Crystal & Symmetry & Method & in-plane electron effective mass [m0] & Conduction-band density-of-states effective mass [m0] & Electron effective density of states (Nc) at room temperature [cm^-3] & Energy of the next same-spin conduction band above the lowest conduction band [eV] & Energy offset to the CBM of the other spin channel [eV] & Hole density-of-states effective mass [m0] \\
\hline
AmAl2Cl8 & No. 13 & r²SCAN+rVV10 & 0.47 & 0.37 & 5.7e+18 & 0.54 & 0.33 & 21 \\